DFT results

CdZn7Se2Te6 in Pmm2, neutral Te vacancy (site 3 of 4), 32-atom cell, from the pure elements by SG4 (remark: doubtful: it includes the strain energy of another functional's geometry) -> formation energy E<sub>f</sub> 2.81 eV
SrLaO in P-1, neutral La vacancy (site 2 of 2), 36-atom cell, from the pure elements by PET-OMAD-S (machine-learned potential) (remark: doubtful: it relaxed to a cell whose proportions differ from the given one's by over 8%) -> formation energy E<sub>f</sub> 2.96 eV
Sr<sub>2</sub>LaInTe<sub>4</sub> in P2/m, monoclinic, neutral indium monovacancy, 32-atom supercell, elemental reference states by MACE-MPA-0+D3(BJ) (machine-learned potential) -> formation energy E<sub>f</sub> 0.25 eV
ordered In<sub>0.625</sub>Al<sub>0.375</sub>As in Pm, monoclinic, neutral aluminum monovacancy (site 3 of 3), 32-atom supercell, elemental reference states by PET-OMAD-S+D3(BJ) (machine-learned potential) -> formation energy E<sub>f</sub> 3.30 eV
Mg<sub>3</sub>GeSi<sub>4</sub>N<sub>8</sub> in C2, monoclinic, neutral nitrogen monovacancy (site 3 of 4), 32-atom supercell, elemental reference states by WC (remark: doubtful: it includes the strain energy of another functional's geometry) -> formation energy E<sub>f</sub> 4.30 eV
In<sub>3</sub>Al<sub>3</sub>P<sub>4</sub>Sb<sub>2</sub> in P1, triclinic, neutral indium-on-antimony antisite (next to 1 Al and 3 In), 24-atom supercell, elemental reference states by MACE-MPA-0 (machine-learned potential) -> formation energy E<sub>f</sub> 1.20 eV
Ba<sub>2</sub>ScTiO<sub>6</sub> in Fm-3m, cubic, neutral barium monovacancy, 30-atom supercell, elemental reference states by PBEsol -> formation energy E<sub>f</sub> 9.31 eV
SnSi<sub>3</sub>C<sub>2</sub>Ge<sub>2</sub> in C2, monoclinic, neutral germanium monovacancy, 32-atom supercell, elemental reference states by HSE06 (remark: doubtful: it includes the strain energy of another functional's geometry) -> formation energy E<sub>f</sub> 2.49 eV
Sc<sub>4</sub>Ir<sub>3</sub>Ag in R-3m, rhombohedral, neutral silver-on-iridium antisite (14-fold site), 32-atom supercell, elemental reference states by r2SCAN -> formation energy E<sub>f</sub> 1.70 eV
In<sub>3</sub>Ga<sub>3</sub>AlSb<sub>7</sub> in P1, triclinic, neutral aluminum-on-indium antisite (site 1 of 3), 28-atom supercell, elemental reference states by r2SCAN -> formation energy E<sub>f</sub> -0.05 eV
TiPtSe<sub>3</sub>Te in P3m1, trigonal, neutral selenium monovacancy (site 1 of 3), 24-atom supercell, elemental reference states by rVV10 -> formation energy E<sub>f</sub> 2.38 eV
Ta<sub>2</sub>CrC<sub>3</sub> in P-3m1, trigonal, neutral chromium monovacancy, 48-atom supercell, elemental reference states by r2SCAN+rVV10 (remark: doubtful: it includes the strain energy of another functional's geometry) -> formation energy E<sub>f</sub> 4.05 eV
HfWRuC in P-6m2, hexagonal, neutral hydrogen in an interstitial position, 32-atom supercell, elemental reference states by r2SCAN -> formation energy E<sub>f</sub> -0.46 eV
TaNbCo<sub>5</sub>Ni in P4/mmm, tetragonal, neutral nickel monovacancy, 32-atom supercell, elemental reference states by r2SCAN-L (remark: doubtful: it includes the strain energy of another functional's geometry) -> formation energy E<sub>f</sub> 2.02 eV
Sc<sub>5</sub>Te<sub>8</sub> in C2/m, monoclinic, neutral scandium monovacancy (site 1 of 3), 26-atom cell, Sc-rich growth conditions by PET-MAD-S 1.6 (machine-learned potential) -> formation energy E<sub>f</sub> 6.08 eV
Mg<sub>3</sub>Zn<sub>2</sub>Sn in P4/mmm, tetragonal, neutral magnesium-on-tin antisite, 54-atom supercell, elemental reference states by PBEsol (remark: doubtful) -> formation energy E<sub>f</sub> 0.30 eV